First-principles data

With HSE06+D3(BJ), we obtain for Sn3S3Se2Te (P3m1) (-0.8% biaxial strain in the (0001) plane) (remark: doubtful: the average over energy may be far from the value at the Fermi level itself, and can even change the other way) a density of states within about 0.2 eV of the Fermi level of 0.096 states/eV per atom.